Simulation summary

| crystal | symmetry | case | theory | CBM depth below vacuum [eV] |
|---|---|---|---|---|
| IO2PbSb | Cmcm | (100) surface, 11.5 Å thick film | r²SCAN | 4.53 |
| ordered In0.6Al0.4P0.6Sb0.4 | Cm | (010) surface, 4.2 Å thick film | HSE06 | 3.40 |